PBEsol run on Mg3Pt2Au (P4/mmm), +1.5% biaxial strain in the (110) plane, other dimensions held finished: lowest optical phonon at the zone centre (negative if imaginary) = 55.46 cm⁻¹